Computed values

[PBE+D3(BJ)] Hg2Sb2Te5 (space group P-3m1, No. 164): atomic volume = 29.6 Å³/atom